Computed values

Crystal  Space group  Case  Method  Result
TaNb2O6  P42/mnm  neutral O vacancy, site 8j at 0.3 0.3 0.34, O-rich  r²SCAN  ΔEf 5.51 eV
Cu3VTeS3  R3m  (11-20) surface, ending in Cu over S, from the bulk band edges  HSE  electron affinity 3.31 eV